Relaxed structures from a DFT study of these cases, among others:
- the reaction Hf(NMe2)3* + F* + HNMe2(g) → Hf(NMe2)4* + HF(g) at the added Hf atom (originally bonded to 6 F) on HfF4(100) with one added HfF4 unit
- the reaction Hf(NMe2)4* → Hf(NMe2)4(g) at the added Hf atom (originally bonded to 6 F) on HfF4(100) with one added HfF4 unit
- the reaction Hf* + 4 F* → HfF4(g) at the added Hf atom (originally bonded to 6 F) on HfF4(100) with one added HfF4 unit
- the reaction Hf* + 4 F* + 4 HNMe2(g) → Hf(NMe2)4(g) + 4 HF(g) at the added Hf atom (originally bonded to 6 F) on HfF4(100) with one added HfF4 unit
- the etch reaction HfF4(s) + 4 HNMe2(g) → Hf(NMe2)4(g) + 4 HF(g) of bulk HfF4 (C2/c)
- the reaction Hf(NMe2)3* + F* + Ga(NMe2)3(g) → Hf(NMe2)4* + GaF(NMe2)2(g) at the added Hf atom (originally bonded to 6 F) on HfF4(100) with one added HfF4 unit
- the reaction Hf* + 4 F* + 4 Ga(NMe2)3(g) → Hf(NMe2)4(g) + 4 GaF(NMe2)2(g) at the added Hf atom (originally bonded to 6 F) on HfF4(100) with one added HfF4 unit
- the added Hf atom (originally bonded to 6 F) carrying 3 NMe2 (the surface has 3 F fewer) on HfF4(100) with one added HfF4 unit

They can include metastable forms and reference structures, such as a clean host or a free molecule. Learned potentials proposed many of the starting structures, and made any amorphous part.

A slab (C8F128H24Hf33N4), relaxed in r2SCAN+rVV10 with the first 54 atoms held:
197
Lattice="12.5099 0 0 -3.1301 12.1119 0 0 0 35" pbc="T T F"
F 6.862 3.337 6
F -0.847 4.198 6.009
F -0.958 9.393 6
F 3.844 10.254 6.009
F 12.185 1.041 6.611
F 3.534 3.062 6.595
F 4.365 7.097 6.611
F 8.224 9.118 6.595
F 9.27 5.714 6.898
F 1.45 11.769 6.898
F 7.005 0.626 7.086
F -0.815 6.682 7.086
F 9.272 3.13 7.294
F 1.452 9.186 7.294
Hf 7.364 2.529 7.61
Hf 10.753 4.718 7.566
Hf -0.456 8.585 7.61
Hf 2.933 10.774 7.566
F 1.586 2.205 8.095
F 6.276 8.261 8.095
F 4.196 5.037 8.199
F 8.885 11.093 8.199
F 5.468 2.561 8.308
F 10.158 8.617 8.308
F 11.482 2.902 8.389
F 3.661 8.958 8.389
Hf -0.117 1.059 8.47
Hf 3.429 3.119 8.461
Hf 4.573 7.115 8.47
Hf 8.118 9.175 8.461
F 7.421 4.031 8.985
F -0.319 5.206 9.028
F -0.399 10.087 8.985
F 4.371 11.262 9.028
F 1.973 4.347 9.243
F 6.662 10.404 9.243
F 10.512 0.708 9.254
F 3.602 1.217 9.28
F 8.157 1.512 9.276
F 6.129 6.044 9.302
F 2.691 6.764 9.254
F 8.292 7.274 9.28
F 0.337 7.568 9.277
F -1.691 12.1 9.302
F 9.638 5.04 9.384
F 1.818 11.096 9.384
F 0.243 1.979 10.409
F 4.248 3.604 10.396
Hf 7.881 5.522 10.368
Hf 1.084 5.927 10.354
F 4.932 8.034 10.409
F 8.938 9.661 10.396
Hf 0.06 11.578 10.368
Hf 5.774 11.983 10.354
F 7.165 0.318 11.426
F 8.658 3.908 11.446
F 6.279 4.596 11.412
F 2.774 5.401 11.433
F -0.67 6.366 11.399
F 5.288 10.258 11.442
F -1.529 10.655 11.413
F 7.457 11.452 11.422
F 4.672 0.39 11.502
F 2.29 0.926 11.512
F 9.446 1.522 11.505
F 0.61 4.207 11.475
F 9.349 6.45 11.504
F 6.971 6.97 11.517
F 1.614 7.569 11.514
F 0.843 9.974 11.473
F -0.006 0.386 12.319
Hf 0.915 2.264 12.335
Hf 4.385 4.425 12.315
Hf 5.604 8.333 12.33
F 7.474 9.135 12.343
Hf 9.078 10.482 12.311
F 2.782 3.082 12.36
F 4.685 6.445 12.366
F 5.165 2.571 12.749
F 11.436 2.579 12.74
F 3.602 8.623 12.709
F 9.862 8.626 12.73
Hf 5.96 0.709 13.128
F 7.549 2.07 13.122
Hf 9.424 2.867 13.108
F 10.336 4.754 13.058
Hf 10.657 6.768 13.101
F -0.264 8.123 13.089
Hf 1.614 8.927 13.131
F 2.528 10.805 13.072
F 5.69 4.766 13.919
F -0.202 5.763 13.911
F 5.584 9.682 13.915
F -2.118 10.82 13.929
F 4.026 0.508 13.973
F 9.749 0.97 13.992
F 1.584 1.189 14.004
F 0.945 3.578 13.991
F 8.065 4.22 13.956
F 3.176 4.847 14.032
F 8.734 6.594 14
F 1.907 7.028 14.012
F 6.333 7.289 14.012
F 7.879 10.936 13.967
F 4.469 11.854 13.96
F 0.287 10.228 14.051
F 10.091 3.212 15.025
F -1.716 7.499 15.031
F 6.065 1.437 15.083
Hf 1.418 5.266 15.074
Hf 7.166 5.694 15.066
F 2.392 9.257 15.051
Hf 6.144 11.327 15.078
Hf -0.663 11.755 15.108
F 6.963 9.685 16.042
F -0.224 4.414 16.111
F 5.395 6.073 16.08
F 4.519 10.521 16.142
F 8.368 0.814 16.16
F 6.698 3.891 16.171
F 8.863 5.191 16.185
F 0.488 6.788 16.171
F -1.051 9.968 16.199
F 1.103 11.314 16.223
F 2.826 1.269 16.257
F 2.813 6.196 16.324
F -2.381 12.046 16.251
F 2.19 3.831 16.401
F 7.539 7.224 16.42
F 7.527 12.064 16.383
Hf 6.92 2.002 16.994
F 11.318 2.235 16.988
Hf 10.439 4.095 16.958
Hf -0.932 8.056 16.965
Hf 2.646 10.191 16.972
F 9.596 8.502 17.143
F 3.748 8.404 17.167
F 0.992 8.946 17.212
F 4.9 2.296 17.278
F 8.755 2.955 17.328
F 10.838 6.118 17.29
F 6.264 0.063 17.395
Hf 4.222 6.53 17.743
Hf 12.042 0.501 17.878
F 4.218 4.538 17.916
Hf 7.583 8.749 17.873
F 1.006 2.038 17.955
Hf 2.979 2.649 17.958
F 8.573 10.566 18.111
F 5.975 7.211 18.38
F 6.11 9.771 18.532
F 10.704 4.025 18.825
F -0.825 8.044 18.838
F 3.314 0.847 18.885
F 6.891 2.21 18.872
F 2.651 10.098 18.853
F 10.693 0.841 19.152
F 3.166 6.682 19.304
F -2.267 12.088 19.286
F 8.293 8.016 19.462
N 2.491 3.465 19.714
H 0.414 3.792 19.708
H 4.566 3.218 20.129
H 2.256 12.1 20.169
C 1.296 4.052 20.293
H 1.381 5.144 20.322
C 3.677 3.729 20.528
H 3.893 4.801 20.584
H -1.888 8.674 20.734
Hf 2.509 0.167 20.811
H 0.579 8.532 20.82
H -0.311 1.83 20.914
H 6.107 1.344 21.042
H 9.837 10.222 21.052
N -0.559 10.289 21.055
C 5.496 0.44 21.158
H 1.517 9.977 21.201
H 1.147 3.698 21.318
C -1.816 9.597 21.315
C 0.58 9.461 21.403
H 3.533 3.343 21.54
N 4.204 0.745 21.753
H 2.936 11.844 21.776
C -0.22 1.392 21.907
H 11.471 0.668 22.024
N 1.068 0.762 22.092
H -1.907 9.333 22.379
H 0.558 9.187 22.469
H -0.385 2.196 22.639
C 4.38 1.38 23.042
H 5.015 2.276 22.959
C 1.177 0.167 23.416
H 3.422 1.684 23.463
H -1.023 11.711 23.519
H -2.787 11.592 23.612
H 4.874 0.708 23.759
H 1.171 0.934 24.203

A slab (C8F128H24Hf33N4), relaxed in r2SCAN+rVV10 with the first 54 atoms held:
197
Lattice="12.5099 0 0 -3.1301 12.1119 0 0 0 35" pbc="T T F"
F 6.862 3.337 6
F -0.847 4.198 6.009
F -0.958 9.393 6
F 3.844 10.254 6.009
F 12.185 1.041 6.611
F 3.534 3.062 6.595
F 4.365 7.097 6.611
F 8.224 9.118 6.595
F 9.27 5.714 6.898
F 1.45 11.769 6.898
F 7.005 0.626 7.086
F -0.815 6.682 7.086
F 9.272 3.13 7.294
F 1.452 9.186 7.294
Hf 7.364 2.529 7.61
Hf 10.753 4.718 7.566
Hf -0.456 8.585 7.61
Hf 2.933 10.774 7.566
F 1.586 2.205 8.095
F 6.276 8.261 8.095
F 4.196 5.037 8.199
F 8.885 11.093 8.199
F 5.468 2.561 8.308
F 10.158 8.617 8.308
F 11.482 2.902 8.389
F 3.661 8.958 8.389
Hf -0.117 1.059 8.47
Hf 3.429 3.119 8.461
Hf 4.573 7.115 8.47
Hf 8.118 9.175 8.461
F 7.421 4.031 8.985
F -0.319 5.206 9.028
F -0.399 10.087 8.985
F 4.371 11.262 9.028
F 1.973 4.347 9.243
F 6.662 10.404 9.243
F 10.512 0.708 9.254
F 3.602 1.217 9.28
F 8.157 1.512 9.276
F 6.129 6.044 9.302
F 2.691 6.764 9.254
F 8.292 7.274 9.28
F 0.337 7.568 9.277
F -1.691 12.1 9.302
F 9.638 5.04 9.384
F 1.818 11.096 9.384
F 0.243 1.979 10.409
F 4.248 3.604 10.396
Hf 7.881 5.522 10.368
Hf 1.084 5.927 10.354
F 4.932 8.034 10.409
F 8.938 9.661 10.396
Hf 0.06 11.578 10.368
Hf 5.774 11.983 10.354
F 7.156 0.309 11.417
F 8.641 3.909 11.447
F 6.274 4.595 11.409
F 2.773 5.4 11.431
F -0.66 6.379 11.415
F 5.299 10.258 11.446
F -1.522 10.652 11.419
F 7.471 11.455 11.404
F 4.668 0.381 11.511
F 2.29 0.923 11.523
F 9.442 1.515 11.511
F 0.608 4.206 11.469
F 9.35 6.469 11.492
F 6.966 6.958 11.529
F 1.612 7.571 11.514
F 0.857 9.965 11.456
F 0.004 0.388 12.333
Hf 0.913 2.267 12.339
Hf 4.385 4.425 12.314
Hf 5.604 8.326 12.332
F 7.478 9.121 12.336
Hf 9.079 10.48 12.304
F 2.778 3.084 12.363
F 4.68 6.445 12.363
F 5.16 2.571 12.748
F 11.432 2.579 12.715
F 3.599 8.628 12.704
F 9.871 8.633 12.745
F 10.327 4.762 13.001
Hf 5.965 0.712 13.123
F 7.542 2.084 13.09
Hf 9.426 2.877 13.108
Hf 10.646 6.765 13.112
F -0.259 8.109 13.143
Hf 1.61 8.925 13.122
F 2.532 10.807 13.101
F 5.703 4.764 13.92
F -0.228 5.744 13.938
F 5.585 9.671 13.911
F -2.146 10.836 13.946
F 7.849 10.945 13.916
F 4.492 11.867 13.936
F 4.036 0.543 13.991
F 9.733 1.019 14.021
F 1.59 1.204 14.045
F 0.924 3.591 13.979
F 8.082 4.193 14.016
F 3.191 4.856 14.024
F 8.697 6.578 13.977
F 1.926 7 13.99
F 6.292 7.277 14.043
F 0.264 10.279 13.96
F 10.19 3.297 14.986
F 6.103 1.444 15.078
Hf 1.43 5.272 15.071
Hf 7.152 5.69 15.09
F -1.761 7.445 15.053
F 2.335 9.209 15.052
Hf 6.15 11.32 15.062
Hf -0.658 11.745 15.095
F 6.969 9.704 16.046
F 0.493 6.854 16.124
F -1.005 9.912 16.111
F 4.502 10.485 16.099
F 8.393 0.741 16.206
F 2.271 3.747 16.248
F 6.716 3.889 16.191
F -0.148 4.46 16.2
F 8.89 5.252 16.202
F 5.374 5.985 16.159
F 1.129 11.251 16.16
F 7.626 12.069 16.23
F 2.941 1.206 16.334
F -2.314 11.993 16.336
F 2.767 6.123 16.433
F 7.491 7.236 16.428
F 11.332 2.28 16.949
Hf 10.46 4.134 16.942
Hf 6.963 1.984 16.982
Hf -0.939 8.068 16.981
Hf 2.667 10.153 16.965
F 3.754 8.341 17.117
F 9.573 8.52 17.068
F 8.787 2.951 17.197
F 4.942 2.351 17.304
F 1.007 8.944 17.295
F 6.23 0.056 17.363
F 10.889 6.147 17.379
F 1.039 1.964 17.786
Hf 4.211 6.512 17.821
Hf 11.95 0.544 17.869
Hf 2.977 2.616 17.905
Hf 7.604 8.771 17.873
F 4.081 4.504 18.135
F 8.638 10.595 18.124
F 5.966 7.228 18.404
H -0.882 11.546 18.381
F 6.145 9.805 18.532
F 10.297 0.737 18.763
F 10.6 4 18.811
F -0.96 8.314 18.845
F 2.824 10.063 18.839
H 0.83 11.315 18.782
F 7.034 2.161 18.857
C -0.11 11.756 19.121
N 3.188 1.086 19.322
F 2.113 3.531 19.448
F 3.226 6.759 19.403
F 8.331 8.021 19.442
F 0.367 0.469 19.618
H 5.273 0.783 19.634
C 4.439 1.331 20.075
H 4.703 2.395 20.079
H -0.391 11.255 20.05
H 10.163 2.408 20.902
H 3.846 4.296 20.869
H 4.341 1.029 21.122
Hf 1.558 1.919 21.05
H 11.279 4.559 21.052
H 11.045 0.931 21.289
N -0.296 2.687 21.328
C 10.958 1.99 21.532
H 0.484 4.644 21.481
H 9.347 11.385 21.558
C -0.445 4.098 21.66
C 3.619 4.226 21.933
H -1.81 10.295 21.874
N 1.74 0.238 22.189
N 2.665 3.176 22.203
H 3.232 5.209 22.241
C -2.306 11.219 22.207
H 4.563 4.065 22.475
H 10.631 2.07 22.58
H -0.72 4.232 22.717
H 0.291 11.203 22.777
H 3.524 0.823 23.149
C -0.286 12.084 23.095
H -2.682 11.035 23.222
C 2.296 3.188 23.613
H 1.547 2.423 23.831
H 1.875 4.162 23.9
H -0.648 11.879 24.113
H 3.165 3 24.261

A slab (C8F128H24Hf33N4), relaxed in r2SCAN+rVV10 with the first 54 atoms held:
197
Lattice="12.5099 0 0 -3.1301 12.1119 0 0 0 35" pbc="T T F"
F 6.862 3.337 6
F -0.847 4.198 6.009
F -0.958 9.393 6
F 3.844 10.254 6.009
F 12.185 1.041 6.611
F 3.534 3.062 6.595
F 4.365 7.097 6.611
F 8.224 9.118 6.595
F 9.27 5.714 6.898
F 1.45 11.769 6.898
F 7.005 0.626 7.086
F -0.815 6.682 7.086
F 9.272 3.13 7.294
F 1.452 9.186 7.294
Hf 7.364 2.529 7.61
Hf 10.753 4.718 7.566
Hf -0.456 8.585 7.61
Hf 2.933 10.774 7.566
F 1.586 2.205 8.095
F 6.276 8.261 8.095
F 4.196 5.037 8.199
F 8.885 11.093 8.199
F 5.468 2.561 8.308
F 10.158 8.617 8.308
F 11.482 2.902 8.389
F 3.661 8.958 8.389
Hf -0.117 1.059 8.47
Hf 3.429 3.119 8.461
Hf 4.573 7.115 8.47
Hf 8.118 9.175 8.461
F 7.421 4.031 8.985
F -0.319 5.206 9.028
F -0.399 10.087 8.985
F 4.371 11.262 9.028
F 1.973 4.347 9.243
F 6.662 10.404 9.243
F 10.512 0.708 9.254
F 3.602 1.217 9.28
F 8.157 1.512 9.276
F 6.129 6.044 9.302
F 2.691 6.764 9.254
F 8.292 7.274 9.28
F 0.337 7.568 9.277
F -1.691 12.1 9.302
F 9.638 5.04 9.384
F 1.818 11.096 9.384
F 0.243 1.979 10.409
F 4.248 3.604 10.396
Hf 7.881 5.522 10.368
Hf 1.084 5.927 10.354
F 4.932 8.034 10.409
F 8.938 9.661 10.396
Hf 0.06 11.578 10.368
Hf 5.774 11.983 10.354
F 7.151 0.299 11.409
F 6.267 4.601 11.406
F 2.774 5.403 11.431
F -0.654 6.382 11.422
F 5.303 10.257 11.446
F -1.522 10.651 11.421
F 7.475 11.454 11.398
F 4.668 0.378 11.512
F 2.292 0.924 11.523
F 9.442 1.506 11.523
F 8.623 3.909 11.454
F 0.609 4.207 11.47
F 9.35 6.482 11.483
F 6.966 6.962 11.526
F 1.611 7.575 11.51
F 0.86 9.966 11.457
F 0.008 0.388 12.33
Hf 0.913 2.268 12.338
Hf 4.384 4.425 12.315
Hf 5.605 8.326 12.334
F 7.482 9.123 12.347
Hf 9.079 10.481 12.304
F 2.774 3.088 12.362
F 4.68 6.446 12.372
F 5.153 2.57 12.745
F 11.431 2.573 12.7
F 3.598 8.629 12.707
F 9.872 8.634 12.751
F 10.32 4.763 12.954
Hf 5.968 0.713 13.115
F 7.538 2.089 13.061
Hf 9.431 2.882 13.112
Hf 10.641 6.762 13.113
Hf 1.606 8.922 13.123
F 2.533 10.806 13.119
F -0.257 8.097 13.16
F 5.723 4.756 13.911
F 5.588 9.672 13.909
F 0.254 10.283 13.946
F 7.838 10.978 13.907
F 4.505 11.876 13.925
F 4.04 0.549 13.996
F 1.593 1.206 14.046
F 0.919 3.591 13.983
F 3.201 4.847 14.033
F -0.256 5.726 13.966
F 8.688 6.546 13.963
F 1.923 6.977 13.972
F 6.302 7.278 14.04
F -2.157 10.839 13.952
F 9.718 1.059 14.071
F 8.098 4.148 14.085
F 10.293 3.355 14.951
F 6.117 1.462 15.064
Hf 1.43 5.269 15.075
Hf 7.143 5.687 15.1
F -1.786 7.444 15.056
F 2.313 9.181 15.055
Hf 6.148 11.318 15.069
Hf -0.658 11.747 15.095
F 6.983 9.708 16.036
F 5.349 6.022 16.128
F 0.489 6.881 16.096
F -1.011 9.916 16.109
F 4.487 10.452 16.071
F 1.135 11.239 16.138
F 8.372 0.677 16.24
F 2.291 3.726 16.24
F 6.677 3.92 16.234
F 8.893 5.276 16.209
F 7.617 12.087 16.25
F -0.105 4.472 16.258
F -2.315 12.003 16.339
F 2.945 1.187 16.356
F 7.48 7.239 16.429
F 2.744 6.108 16.457
Hf 10.461 4.148 16.918
Hf 6.966 1.981 16.965
F 11.35 2.304 16.988
F 8.796 2.919 17.017
Hf -0.943 8.072 16.979
Hf 2.666 10.144 16.963
F 3.742 8.328 17.118
F 9.567 8.511 17.077
F 4.952 2.317 17.329
F 0.998 8.952 17.308
F 6.224 0.048 17.354
F 10.913 6.146 17.388
F 1.056 1.957 17.837
Hf 4.212 6.504 17.823
Hf 11.952 0.547 17.881
Hf 2.992 2.626 17.911
Hf 7.592 8.771 17.874
F 4.131 4.497 18.097
F 8.61 10.592 18.111
F 5.967 7.214 18.412
H -0.843 11.544 18.413
F 6.111 9.796 18.498
H 0.906 11.398 18.677
F 10.338 0.768 18.834
F 7.112 2.18 18.831
F 10.367 4.006 18.786
F -0.968 8.326 18.843
F 2.837 10.056 18.836
C -0.029 11.768 19.1
N 3.213 1.094 19.366
F 2.197 3.555 19.447
F 3.208 6.723 19.399
H 5.324 0.864 19.535
F 8.313 8.053 19.46
F 0.426 0.34 19.591
H -0.196 11.199 20.02
C 4.496 1.32 20.078
H 4.698 2.39 20.205
H 0.573 4.823 20.574
H -1.18 4.707 20.719
Hf 1.546 1.781 21.026
H 10.269 2.617 20.993
H -2.07 10.659 20.995
H 4.469 0.885 21.08
N -0.15 2.903 21.074
C -0.234 4.354 21.138
H 2.481 4.731 21.52
H 11.184 1.215 21.558
C 11.133 2.305 21.591
H 4.168 4.408 21.938
C -2.265 10.944 22.028
N 2.854 2.776 22.233
C 3.122 4.203 22.221
H -0.178 4.715 22.176
H 9.184 10.734 22.232
N 1.184 0.225 22.276
H 10.946 2.606 22.633
H -1.674 10.284 22.678
H 4.778 2.301 22.972
H 3.541 1.057 23.24
C 3.715 2.133 23.207
H 2.972 4.643 23.216
C 0.913 0.551 23.67
H 12.375 0.335 23.923
H 1.092 1.61 23.87
H 3.546 2.535 24.216
H -1.586 12.076 24.352
